Computed values

compound; case; method; remark; rms width of the whole ESR spectrum from In, Ga and H hyperfine coupling [mT]; residual In, Ga and H hyperfine-induced ESR width without the dominant nucleus (SD of the full spectrum about its centre) [mT]; spin participation ratio (as a fraction of a cell of about 160 atoms)
amorphous multicomponent oxide with In, Ga and Zn cations in a mole ratio of 2:1:3; "O vacancy (charge +1; the missing O was bonded to 1 Ga and 2 Zn; nearest metals Ga at 1.7 Å, Zn at 2.0 Å, Zn at 2.1 Å, Zn at 3.0 Å and Ga at 3.5 Å)"; HSE06 on r2SCAN geometries; "not checked against measurements; a learned potential made the glass; this form is never the stable one in HSE06"; 82.3; 11.2; 0.033